Simulation summary

With DFT (r2SCAN), we obtain for Fe solute atom at the [001] symmetric tilt Σ5 (310) grain boundary in face-centred cubic Cu (substitutional at the most compressed Cu site, one solute per 0.81 nm²) (remark: this method missed its lab check) a segregation energy from a substitutional site in bulk Cu (negative if bound) of 0.17 eV.
Calculations on the reaction of H<sub>3</sub>O⁺(aq) with the InP model cluster InCl<sub>2</sub>(H<sub>2</sub>O)-PH<sub>2</sub> that hydrolyzes the In–P bond (with 3 extra water molecules treated explicitly, 1 mol L⁻¹ etchant, via hydrolysis) with r2SCAN-D4/SMD//B3LYP-D4 (remark: this method missed its lab check; includes the metal's uptake of water; the metal may hold too few waters) yield a Gibbs energy of the first transition state relative to the separated reactants (2 H transfers, 25 °C) of 51.9 kJ/mol.
Calculations on the band of the symmetric N-H stretch of weakly hydrogen-bonded NH2 bonded to Si (3 modes per cell) at the reacting site before the step N-H* + SiPh(OMe)3 → N-SiPh(OMe)2* + MeOH on β-Si<sub>3</sub>N<sub>4</sub>(0001) with 6.0 NH<sub>2</sub>/nm² and 6.0 NH/nm² (1.5 nm² per periodic cell) with DFT (PBEsol) (remark: not checked against measurements) yield an infrared intensity (per cell, field normal to the surface) of 5.7 km/mol.
Calculations on reacted SiMe2Cl2 (split into C2H6ClSi (on O) and Cl (on Al)) on pristine α-Al<sub>2</sub>O<sub>3</sub>(0001) (adsorption density 0.73 nm⁻²) with r2SCAN on r2SCAN+rVV10 geometries (remark: other products may be lower) yield a shift of the vacuum level by the adsorbate (relative to the adsorbate-free surface) of 0.66 eV.
With ωB97M-V//ωB97X-D3(BJ), we obtain for the reactant-side complex (gas-phase ligand exchange, AlH(CH<sub>3</sub>)Cl + BH<sub>3</sub> → AlH<sub>2</sub>Cl + BH<sub>2</sub>CH<sub>3</sub>) (singlet state) (remark: not checked against measurements) an enthalpy at 298 K relative to the separated reactants of -158.6 kJ/mol.
With r2SCAN molecular dynamics, we obtain for the recoil ejection of SiF2(OH) from the surface of α-cristobalite SiO<sub>2</sub>(101) with 4.9 F per nm², after adding 3.7 HF per nm² (SiF<sub>2</sub>(OH) with 1 Si-O bond to the surface given 13.49 eV of translational energy straight out along the normal, its Si starting 1.03 Å under the highest atom, single run in a 1.63 nm² cell at 0 K) a force pulling the SiF2(OH) back (at 10.3 fs) of 5.35 eV/Å, a force pulling the SiF2(OH) back (at 20.8 fs) of 5.10 eV/Å, a force pulling the SiF2(OH) back (at 32.06 fs) of 4.93 eV/Å, a force pulling the SiF2(OH) back (at 46.43 fs) of 4.52 eV/Å, a force pulling the SiF2(OH) back (at 65.93 fs) of 2.76 eV/Å and a force pulling the SiF2(OH) back (at 91.43 fs) of 1.25 eV/Å.
With r2SCAN+rVV10, we obtain for an unsupported w-ZnO(0001) film (P6_3mc, 6 cation layers) ((2×2) surface cell, NH<sub>2</sub>⁻ on the positive face and H⁺ on the negative face, 1 of each added per 36 Å²) (remark: not checked against measurements) a mean bond length of NH2 bound to 2 cations (at the polarization's positive face) of 2.06 Å, a mean Bader charge of NH2 bound to 2 cations (at the polarization's positive face) of -0.55 e, a mean bond length of O bound to 4 cations (at the polarization's positive face) of 1.99 Å and a mean Bader charge of O bound to 4 cations (at the polarization's positive face) of -1.26 e.
Calculations on planar-constrained hexagonal h-AlN with 8.33% of the cations replaced by In and 8.33% by Gd (zero external stress, random alloy modelled by one Al<sub>40</sub>In<sub>4</sub>Gd<sub>4</sub>N<sub>48</sub> SQS) with HSE06 on r2SCAN+rVV10 geometries (remark: not checked against measurements) yield an energy relative to the wurtzite phase of 276.7 meV per formula unit.
Calculations on a complex of a substitutional N impurity at the O site and a substitutional Zn impurity at the Sn site in rutile SnO<sub>2</sub> (P4<sub>2</sub>/mnm, tetragonal) (lowest-energy structure taken separately for each charge) with DD-r2SCAN (remark: the supercell may bias an open shell's anisotropy; not checked against measurements) yield a slope of the formation energy with tensile biaxial strain in the (001) plane (charge +2, Fermi level at the valence band top) of -104 meV/%, a slope of the formation energy with tensile strain under uniaxial stress along [100] (charge +2, Fermi level at the valence band top, minimum over orientations) of -32 meV/% and a slope of the formation energy with tensile strain under uniaxial stress along [100] (charge +2, Fermi level at the valence band top, maximum over orientations) of -9 meV/%.
Calculations on gaseous WOF4(OMe2) (name: (dimethyl ether)tetrafluorooxotungsten) with G0W0@ωB97X-D3(BJ)//ωB97X-D3(BJ) (remark: not checked against measurements) yield a binding energy of occupied level 19 (counted from the highest, with levels of like energy grouped) of 22.6 eV, a binding energy of occupied level 20 (counted from the highest, with levels of like energy grouped) of 24.8 eV, a binding energy of occupied level 21 (counted from the highest, with levels of like energy grouped) of 29.3 eV, a binding energy of occupied level 22 (counted from the highest, with levels of like energy grouped) of 33.5 eV, a binding energy of occupied level 23 (counted from the highest, with levels of like energy grouped) of 36.3 eV and a binding energy of occupied level 24 (counted from the highest, with levels of like energy grouped) of 36.9 eV.
With DFT (r2SCAN), we obtain for NbSi2 (P6222) (C40 structure, in shear on (11-20) along [0001], other stresses relaxed) a strain normal to the plane (at 1.4% shear strain) of 0.0 %, a strain normal to the plane (at 3.5% shear strain) of 0.0 %, a strain normal to the plane (at 7% shear strain) of 0.2 %, a strain normal to the plane (at 10.5% shear strain) of 0.4 %, a strain normal to the plane (at 14% shear strain) of 0.8 % and a strain normal to the plane (at 17.5% shear strain) of 1.2 %.
Calculations on Si on Ge's site next to Y on Ge's site in α-quartz GeO2 (P3121) (charge 0, spin 1/2, about C1 symmetry, nucleus: O with 1 Ge at 1.70 Å and 1 Y at 2.08 Å, 2.87 Å from the atom with the most spin) with PBEsol on HSE06 geometries (remark: a lower, rearranged state exists) yield an isotropic ¹⁷O hyperfine coupling a of -9.12 MHz, an axial ¹⁷O hyperfine coupling b (A∥ = a + 2b) of -21.8 MHz, a quadrupole coupling eQVzz/h of ¹⁷O of -4.88 MHz and a net spin on the atom (in its Voronoi cell) of 0.145 electrons.
With HSE06 on r2SCAN geometries, we obtain for AlN (P63mc) at a doping level of 3.0×10²¹ cm⁻³ (6.25% substitution of N by Se) (non-SOC calculation, ordered array of neutral impurities, host at its undoped r2SCAN lattice constants) (remark: not checked against measurements; the structure may be peculiar to so small a cell) a theoretical mean energy of the majority-spin Se p level in the gap (above the valence band edge) of 0.37 eV, a theoretical bottom of the majority-spin Se p level in the gap (above the valence band edge) of 0.30 eV, a theoretical top of the majority-spin Se p level in the gap (above the valence band edge) of 0.57 eV, a filling of the majority-spin Se p level in the gap of 100 % and a share on Se of the majority-spin Se p level in the gap of 39 %.
With DFT (PBEsol), we obtain for cobalt incorporated on the ruthenium sublattice at the Σ5 (210) symmetric tilt grain boundary about [001] in CsCl-type RuAl (solute coverage 0.84 atoms/nm²) a magnetic moment of the Co solute of 1.32 μB.
Calculations on an In atom (bonded to 5 O; to 6 O without the defect; 2.75 Å from the defect) at an O vacancy holding two H (charge +2; as one H on metal and a hydroxyl; the missing O was bonded to 2 In and 2 Zn; nearest metals In at 2.1 Å, Zn at 2.1 Å, Zn at 2.4 Å, In at 2.8 Å and Zn at 3.0 Å) in amorphous InZnO_x (In/Zn = 1/2) with DFT (r2SCAN) (remark: not checked against measurements; a learned potential made the glass; without the cell's charged background, about 0.2 eV higher per unit of positive charge; with the core hole its sign may differ) yield an initial-state In 1s binding-energy shift (relative to its element's mean in the defect-free film) of 0.16 eV and an initial-state In 1s binding-energy shift (relative to the same atom without the defect) of 0.48 eV.
Calculations on a surface Co atom (bonded to 9 Co, and to Cl of the adsorbate; 0.1 Å above the adsorbate-free surface's top heavy atom; one of 2 alike) beside the adsorbed product of the step BCl3 → BCl2* + Cl* on pristine Co(0001) (adsorption density 1.19 nm⁻²) with r2SCAN on r2SCAN+rVV10 geometries (remark: the product may have lower forms) yield a Bader charge of Co (ground state) of 0.11 e, a Bader charge of Co (with the core hole, counting its charge) of -0.01 e, a local spin moment of Co (ground state) of 1.84 μB and a local spin moment of Co (with the core hole) of 0.52 μB.